Calculations on ScAlSb<sub>2</sub> (No. 156) with DFT-PBEsol yield a formation energy from the elements of -0.19 eV per atom.
With DFT (LDA), we obtain for In<sub>3</sub>AsSb<sub>2</sub> (No. 156) a formation energy from the elements of -0.13 eV per atom.
Calculations on Au<sub>2</sub>Si (No. 194) with PET-OMat-S (machine-learned potential) (remark: doubtful: it relaxed to a cell whose proportions differ from the given one's by over 8%) yield a formation energy from the elements of 0.18 eV per atom.
With DFT-PBE, we obtain for K<sub>2</sub>Ni<sub>12</sub>As<sub>7</sub> (No. 174) a formation energy from the elements of -0.26 eV per atom.
Calculations on CuSe (No. 194) with PBE+D3(BJ) yield a formation energy from the elements of -0.05 eV per atom. In the lab, CuSe (α, P63/mmc) shows a formation enthalpy of -39.5 kJ/mol (298.15 K, direct synthesis calorimetry).
Calculations on TaWAl<sub>6</sub> (No. 123) with PET-OMat-S (machine-learned potential) yield a formation energy from the elements of -0.05 eV per atom.
With rSCAN, we obtain for ZrTiSi<sub>2</sub>O<sub>8</sub> (No. 1) (remark: doubtful: it includes the strain energy of another functional's geometry) a formation energy from the elements of -3.19 eV per atom.
Calculations on GaAl<sub>2</sub>P<sub>3</sub> (No. 36) (ordered Cmc21 structure with 56% unlike-atom pairs) with PBE+D3(BJ) (remark: doubtful: it includes the strain energy of another functional's geometry) yield a formation energy from the elements of -0.51 eV per atom.
Calculations on Pb2HfSnO6 (R3m) with DFT-PBE yield a formation energy from the elements of -1.93 eV per atom.
With DFT-PBEsol, we obtain for Mg<sub>5</sub>S<sub>2</sub>Se<sub>2</sub>Te (No. 160) a formation energy from the elements of -1.19 eV per atom.
Calculations on PbGeSTe (No. 25) with DFT-PBEsol yield a formation energy from the elements of -0.22 eV per atom.
With DFT-PBEsol, we obtain for Sr<sub>2</sub>CrGeO<sub>6</sub> (No. 225) a formation energy from the elements of -2.42 eV per atom.
With DFT-PBE, we obtain for Tm<sub>3</sub>Ni<sub>6</sub>Tl<sub>2</sub> (No. 229) a formation energy from the elements of -0.28 eV per atom.
With DFT-PBEsol, we obtain for RuNi<sub>3</sub>Ge<sub>4</sub> (No. 6) a formation energy from the elements of -0.35 eV per atom.
With DFT-PBEsol, we obtain for rock salt RbI a formation energy from the elements of -1.66 eV per atom. In experiments on it, the formation enthalpy is -1.702 eV/atom (298 K).
Calculations on NbWO<sub>5</sub> (No. 107) with DFT (r2SCAN) (remark: doubtful: it includes the strain energy of another functional's geometry) yield a formation energy from the elements of -2.39 eV per atom.